DFT results

amorphous Fe₅₅Si₄₅ (at.%) by r2SCAN (remark: a learned potential made the glass; some cells are partly ordered) → harmonic heat capacity (500 K) 0.547 J/(g K), harmonic heat capacity (600 K) 0.556 J/(g K)
amorphous Co₈₇P₁₃ (at.%) by r2SCAN (remark: a learned potential made the glass) → harmonic heat capacity (500 K) 0.436 J/(g K), harmonic heat capacity (600 K) 0.440 J/(g K)
amorphous Sb39Ge28Se33 by r2SCAN+rVV10 (remark: a learned potential made the glass) → harmonic heat capacity (500 K) 0.262 J/(g K), harmonic heat capacity (600 K) 0.263 J/(g K)
amorphous Co₅₈Si₁₈B₂₄ (at.%) by r2SCAN (remark: a learned potential made the glass) → harmonic heat capacity (500 K) 0.551 J/(g K), harmonic heat capacity (600 K) 0.564 J/(g K)
amorphous HfO₂–Al₂O₃–Nb₂O₅–ZrO₂ (64.6 mol% HfO₂, 11.6 mol% Al₂O₃, 10.4 mol% Nb₂O₅, 13.4 mol% ZrO₂) by r2SCAN+rVV10 (remark: a learned potential made the glass) → harmonic heat capacity (100 K) 0.136 J/(g K), harmonic heat capacity (150 K) 0.210 J/(g K), harmonic heat capacity (200 K) 0.269 J/(g K), harmonic heat capacity (250 K) 0.314 J/(g K), harmonic heat capacity (300 K) 0.347 J/(g K), harmonic heat capacity (400 K) 0.391 J/(g K)
amorphous Fe₇₉W₇B₁₄ (at.%) by r2SCAN (remark: a learned potential made the glass) → harmonic heat capacity (500 K) 0.406 J/(g K), harmonic heat capacity (600 K) 0.412 J/(g K)
amorphous Ga₂₆Ge₁₂Se₆₂ (at.%) by r2SCAN+rVV10 (remark: a learned potential made the glass) → harmonic heat capacity (500 K) 0.322 J/(g K), harmonic heat capacity (600 K) 0.324 J/(g K)
amorphous B₅₂H₁₇N₂₁Si₁₀ (1.729 g/cc) by r2SCAN+rVV10 (remark: a learned potential made the glass) → harmonic heat capacity (500 K) 1.48 J/(g K), harmonic heat capacity (600 K) 1.62 J/(g K)
amorphous Ge₁₇Se₈₃ (at.%) by r2SCAN+rVV10 (remark: a learned potential made the glass) → harmonic heat capacity (100 K) 0.221 J/(g K), harmonic heat capacity (150 K) 0.263 J/(g K), harmonic heat capacity (200 K) 0.285 J/(g K), harmonic heat capacity (250 K) 0.296 J/(g K), harmonic heat capacity (300 K) 0.303 J/(g K), harmonic heat capacity (400 K) 0.310 J/(g K)
amorphous Sn₁₅Ge₂₀As₃₀Te₃₅ (at.%) by r2SCAN+rVV10 (remark: a learned potential made the glass) → harmonic heat capacity (500 K) 0.247 J/(g K), harmonic heat capacity (600 K) 0.248 J/(g K)
amorphous As₁₁Te₂₈Se₆₁ (at.%) by r2SCAN+rVV10 (remark: a learned potential made the glass) → harmonic heat capacity (500 K) 0.267 J/(g K), harmonic heat capacity (600 K) 0.268 J/(g K)
amorphous Co87Nb13 by r2SCAN (remark: a learned potential made the glass; some cells are partly ordered) → harmonic heat capacity (100 K) 0.223 J/(g K), harmonic heat capacity (150 K) 0.297 J/(g K), harmonic heat capacity (200 K) 0.333 J/(g K), harmonic heat capacity (250 K) 0.353 J/(g K), harmonic heat capacity (300 K) 0.365 J/(g K), harmonic heat capacity (400 K) 0.377 J/(g K)
amorphous Hf₀.₇₆Al₀.₁₈La₀.₀₆O₁.₂₈N₀.₄ by r2SCAN+rVV10 (remark: a learned potential made the glass) → harmonic heat capacity (100 K) 0.119 J/(g K), harmonic heat capacity (150 K) 0.177 J/(g K), harmonic heat capacity (200 K) 0.223 J/(g K), harmonic heat capacity (250 K) 0.258 J/(g K), harmonic heat capacity (300 K) 0.285 J/(g K), harmonic heat capacity (400 K) 0.319 J/(g K)
amorphous Si₂₃Te₇₇ (at.%) by r2SCAN+rVV10 (remark: a learned potential made the glass) → harmonic heat capacity (500 K) 0.233 J/(g K), harmonic heat capacity (600 K) 0.234 J/(g K)
amorphous In₂O₃–ZnO–Ga₂O₃–SnO₂ (50.4 mol% In₂O₃, 33.1 mol% ZnO, 7.1 mol% Ga₂O₃, 9.4 mol% SnO₂) by r2SCAN+rVV10 (remark: a learned potential made the glass) → harmonic heat capacity (100 K) 0.177 J/(g K), harmonic heat capacity (150 K) 0.256 J/(g K), harmonic heat capacity (200 K) 0.315 J/(g K), harmonic heat capacity (250 K) 0.358 J/(g K), harmonic heat capacity (300 K) 0.389 J/(g K), harmonic heat capacity (400 K) 0.426 J/(g K)
amorphous B₂O₃–La₂O₃–SiO₂–TiO₂ (54.4 mol% B₂O₃, 21.1 mol% La₂O₃, 12.3 mol% SiO₂, 12.3 mol% TiO₂) by r2SCAN+rVV10 (remark: a learned potential made the glass) → harmonic heat capacity (500 K) 0.705 J/(g K), harmonic heat capacity (600 K) 0.751 J/(g K)